Mg2CdZn2S5 (I-4m2) by r2SCAN -> ΔH_f -1.22 eV/atom
CsSrH2F (P4/mmm) by r2SCAN -> average electron effective mass 0.46 m₀
Sc6As2PS3 (C2/m) by r2SCAN-L -> computed band gap 0.00 eV
Mg2Si2PSb3 (C2) by PBEsol0+SOC -> lowest optical phonon frequency at Γ (imaginary shown as negative) 60.26 cm⁻¹
CaAgSeI (R-3m) by r2SCAN+D3(BJ) (remark: without LO-TO splitting) -> highest Γ-point phonon frequency 240 cm⁻¹
AlB2-type ScZn2 by PBEsol (remark: without LO-TO splitting) -> highest Γ-point phonon frequency 228 cm⁻¹
calcium pyrotantalate (C2/m) by r2SCAN -> highest Gamma-point phonon wavenumber of the calculated cell 905.8 cm⁻¹
BaVNiAs2 (I-4m2) by PBEsol -> lowest optical phonon frequency at Γ (imaginary shown as negative) 84.89 cm⁻¹
InSiTe3 (P-31m), +0.8% biaxial strain in the (0001) plane by r2SCAN+D3(BJ) -> volume per atom 31.6 Å3/atom
RbK4CuO2S (P4/mmm) by LDA -> volume per atom 25.2 Å3/atom
MgHgO2 (R-3m) by r2SCAN -> cell length a 3.196 Å, lattice constant c 18.12 Å, density 7.984 g/cm³, nearest-neighbor distance averaged over all atoms 2.025 Å
SrBi2TiO6 (R3), at 4 GPa by r2SCAN -> volume per atom 14.2 Å3/atom
Sc2SbSe (P4/mmm) by MACE-MPA-0 (machine-learned potential) -> Voigt–Reuss–Hill shear modulus 42.12 GPa, Hill-averaged Young's modulus 104.0 GPa, single-crystal elastic constant C11 114.1 GPa, single-crystal elastic constant C12 64.95 GPa, single-crystal elastic constant C13 15.61 GPa, single-crystal elastic constant C33 168.7 GPa
Sc2HfInC (P4/mmm), +0.5% uniaxial strain along [110] by r2SCAN+rVV10 -> N(E) within ~0.2 eV of E_F 0.392 states/eV per atom
AgPbSeF (P4/nmm), -0.5% biaxial strain in the (001) plane by r2SCAN -> lowest optical phonon frequency at Γ (imaginary shown as negative) 33.41 cm⁻¹, direction-averaged optical dielectric constant 8.503, zero-frequency electronic refractive index (directional average) 2.916
ScLiSTe (R-3m) by r2SCAN -> lowest optical phonon frequency at Γ (imaginary shown as negative) 64.31 cm⁻¹, direction-averaged optical dielectric constant 7.514, zero-frequency electronic refractive index (directional average) 2.741